* diffusion of O along the Ru(0001)–TiN(111) coincidence boundary, TiN being Ti-terminated, matched at 16:13 surface cells, rotated by 13.9°, TiN strained by 0.3% and 0.3%: r2SCAN (remark: this method missed its lab check; an idealized interface) barrier to interstitial diffusion of O along [2-1-10] 1.75 eV, barrier to interstitial diffusion of O along [01-10] 1.75 eV